CrB-type YGe [Cmcm] | PBEsol | density of states within about 0.2 eV of the Fermi energy 0.488 states/eV per atom | mean Fermi velocity ⟨vF⟩ 4.774 10⁵ m/s | G_VRH 59.10 GPa | Young's modulus E in the Hill approximation 144.6 GPa | ν_VRH 0.224 | longitudinal sound speed in the polycrystalline material 5.219 km/s
cubic Rh2AgSn [Fm-3m] | LDA | density of states within about 0.2 eV of the Fermi energy 0.394 states/eV per atom | mean Fermi velocity ⟨vF⟩ 5.183 10⁵ m/s
NbMo2Ir [Ama2] | r2SCAN | density of states within about 0.2 eV of the Fermi energy 0.988 states/eV per atom
monoclinic Ga3AlN3Sb [Cm], +2.4% biaxial strain in the (001) plane, other dimensions held | r2SCAN+D4 | density of states within about 0.2 eV of the Fermi energy 0.021 states/eV per atom | E(ε) − E(0) 15.31 meV/atom | direction-averaged in-plane stress σip (positive for tension) 6.751 GPa
WPt4Al3 [P4/mmm] | r2SCAN+SOC | density of states within about 0.2 eV of the Fermi energy 0.477 states/eV per atom
CuCd [Pnma] | rev-vdW-DF2 (remark: doubtful) | density of states within about 0.2 eV of the Fermi energy 0.282 states/eV per atom
MoPAs [Cmc21] | BEEF-vdW | density of states within about 0.2 eV of the Fermi energy 0.182 states/eV per atom
tetragonal Zr3Au [P4/mmm], on the lattice of Nb3Au | LDA | density of states within about 0.2 eV of the Fermi energy 1.030 states/eV per atom | mean Fermi velocity ⟨vF⟩ 3.612 10⁵ m/s